compound; system; theory; remark; Gibbs energy of the product complex relative to the separated reactants (25 °C) [kJ/mol]
aqueous cleavage of the Si-O bond of Si(OH)2(O⁻)-OSiH3 (a cluster model of SiO2 in an alkali) by water (helped by H3PO4); 3 additional explicit water molecules, 1 M etchant, associative mechanism; r2SCAN-D4/SMD//B3LYP-D4; this method missed its lab check; -49.0
splitting of the Ge–N bond of Ge(OH)3-NHGe(OH)3 (a molecular model of the oxidised surface of germanium nitride) on reaction with HF in water; 3 additional explicit water molecules, 1 M etchant, associative mechanism; ωB97M-V/SMD//B3LYP-D4; this method missed its lab check; -7.7
Si-N cleavage reaction in silicon nitride wet etching by aqueous NH2O⁻ (model cluster Si(NH2)3-NH2); 3 additional explicit water molecules, 1 M etchant, associative mechanism; ωB97M-V/C-PCM//B3LYP-D4; this method missed its lab check; -9.9
cleavage of the Si–H bond in the Si(SiH3)(OH)2–H cluster model of silicon by F⁻ in aqueous solution; 3 additional explicit water molecules, 1 M etchant, associative mechanism; ωB97M-V/SMD//B3LYP-D4; this method missed its lab check; -65.2
hafnium silicate model compound Si(OH)3-OHf(OH)3 undergoing Si–O cleavage by HF in aqueous medium; 3 additional explicit water molecules, 1 M etchant, associative mechanism; r2SCAN-D4/SMD//B3LYP-D4; "this method missed its lab check; includes the metal's uptake of water; the metal may hold too few waters; forms with a further bridge, which can be much lower, were left out"; -38.3
aqueous cleavage of the Si-Si bond of Si(SiH3)(CH3)(OH)-SiH3 (a cluster model of silicon with carbon) by OH⁻; 3 additional explicit water molecules, 1 M etchant, associative mechanism; PBE0-D3(BJ)/SMD//B3LYP-D4; this method missed its lab check; -81.2
rupture of the Ge–O bond of Ge(OH)3-OGe(OH)3 (a molecular model of GeO2) on attack by acetic acid in water; 3 additional explicit water molecules, 1 M etchant, associative mechanism; LC-ωPBE-D3(BJ)/SMD//B3LYP-D4; this method missed its lab check; 31.9
Si-Si bond cleavage in SiH(SiH3)(OH)-SiH3 (a cluster model of silicon) by OH⁻ in aqueous solution; 3 additional explicit water molecules, 1 M etchant, associative mechanism; ωB97M-V/C-PCM//B3LYP-D4; this method missed its lab check; -104.9